Calculated properties

Crystal & Space group & Case & Functional & Ionization potential [eV] \\
\hline
CdZnO2(100) surface & Pmn21, orthorhombic & film thickness 8.5 Å & PBEsol+D3(BJ) & 5.6 \\